Simulation summary

transition state 2 of the aqueous-phase Zn(OH)(H2O)2-SeH + HBr reaction (Zn–Se scission, cluster model of ZnSe), 3 further explicit waters, etchant at 1 mol/L, its parts already together, a path on which the metal first binds the new group; at this point: Zn-Se breaks
functional: ωB97M-V/SMD//B3LYP-D4
Zn-Se Wiberg bond order (bond to the leaving group): 0.07
intrinsic atomic orbital charge on the central Zn: 1.49 e
intrinsic atomic orbital charge on the leaving Se: -0.84 e